1. methyl-terminated amorphous SiO2 with residual OH (2.8 Si-CH3 and 1.4 OH per nm²), a model of SiOCH, GeH4 adsorbed, A = 1.45 nm² per cell: ωB97M-V//r2SCAN+rVV10 (remark: not checked against measurements; one patch of a glass that a learned potential made; the slab may have a lower form) molecular E_ads, negative for exothermic adsorption -0.33 eV